- SnS3 (P2_1/m): the RPA on formation and cohesion (on r2SCAN's orbitals) (remark: from white Sn) random-phase-approximation (RPA) formation energy -0.37 eV/atom
- YPSe3 (P21): r2SCAN+rVV10 density ρ 4.63 g/cm³, formation energy with respect to competing phases 24 meV/atom, E_coh 4.33 eV/atom
- FeCo4Ge (C2/m): r²SCAN spin-spiral stabilization energy relative to the most stable collinear configuration 0.0 meV per magnetic atom, share of the cost of twisting the spins removed by exchange frustration 10 %, angular deviation δθ from collinearity for the nearest twisted spin pair in the magnetic spiral 0.00 degrees, spin-spiral twist rate q 0 ° per nm
- Sr4O2(SO4)S (P1): r²SCAN V/N 18.0 Å3/atom
- CsMn4NCl6 (Pm): r2SCAN+U+rVV10 density ρ 3.27 g/cm³, formation energy with respect to competing phases 34 meV/atom
- CuNiO3 (Cmmm): r²SCAN shear modulus G 59 GPa, tensile modulus 163 GPa
- Cu5O4 (Cmmm): r2SCAN+U V/N 11.2 Å3/atom
- Mg2Ti3 (C2/m): r²SCAN density ρ 3.31 g/cm³, formation energy with respect to competing phases 20 meV/atom, E_coh 3.47 eV/atom, DOS at E_F 0.58 per eV per atom
- Zn4CO (P1): r²SCAN E_form -0.46 eV/atom
- Sr3MoTe5 (P-62m): r²SCAN magnetic moment 0.00 μ_B/atom
- Al2Ti3O5 (P-1): r2SCAN+U E_form -2.65 eV/atom
- GaNbWO6 (P-42_1m): r²SCAN E_form -2.37 eV/atom
- Cu2GeO4 (P4/nmm): r2SCAN+U magnetic moment 0.00 μ_B/atom
- CaNb6Ga (Cmcm): r²SCAN (remark: the magnetic order is undecided) magnetic moment 0.01 μ_B/atom
- Ba2SnGeO6 (P6_3/mmc): r²SCAN V/N 13.4 Å3/atom
- BaNiInO4 (Cc): r2SCAN+U (remark: the magnetic order is undecided) site magnetic moment (max.) 1.70 μB, saturation magnetisation μ_0M_s 0.00 T, energy by which FM order is favored over the best competing order 0.0 meV per magnetic atom